Computed values

Q: What does rev-vdW-DF2 give for the band of the bend of SiH bonded to three Si (4 modes per cell) at the reacting site before the step SiH3Cl(g) → SiH3* + Cl* (at two bonded surface atoms (bare Si and bare Si)) on otherwise H-passivated (110) surface of Si (cell covering 1.3 square nanometres)?
A: The harmonic wavenumber (intensity-weighted mean) is 606 cm-1.